DFT results

When the initial uptake of bis(ethylcyclopentadienyl)ruthenium after the inhibitor thiophene (100 Pa; a layer with a one-molecule gap in each cell wherever it stays) on uncovered TiN(100) vs. amorphous Si3N4 functionalized with NH2 at 4.3/nm² and NH at 4.3/nm² (precursor at 10 Pa) is calculated with transition-state theory on optB88-vdW//r2SCAN+rVV10 (no better than guessing on published processes) (remark: r2SCAN+rVV10 missed its lab check on sticking probabilities; first steps on ideal surfaces, not a film's selectivity; one patch of a glass that a learned potential made; the limits are for a further step that takes 1 s or no time; the slab has a lower form; this approach missed its lab check on selectivity), the lower limit of log10 of the uptake rate on TiN(100) over that on Si3N4 at 150 °C is 14.2, the lower limit of log10 of the uptake rate on TiN(100) over that on Si3N4 at 250 °C is 11.6, the lower limit of log10 of the uptake rate on TiN(100) over that on Si3N4 at 350 °C is 9.8, the log10 of the TiN(100)/Si3N4 uptake rate ratio, upper limit, at 150 °C is 17.1, the log10 of the TiN(100)/Si3N4 uptake rate ratio, upper limit, at 250 °C is 13.9 and the log10 of the TiN(100)/Si3N4 uptake rate ratio, upper limit, at 350 °C is 11.8.